Task: estimate the PBEsol result for a single H atom adsorbed on Mo(100) (remark: not checked against measurements).
Answer: E_ads (vs. isolated atom, negative = bound) -3.175 eV

Task: estimate the RPBE result for single W adatom, θ-TaN(0001) with full NH coverage in place of the next N (remark: the same calculation in r2SCAN+rVV10 missed its lab check on metal adatoms; the adatom is metastable, as it's lower once it enters or rearranges the surface; it has partly or wholly broken a bond of the surface; an idealized termination).
Answer: E_ads (vs. isolated atom, negative = bound) -5.533 eV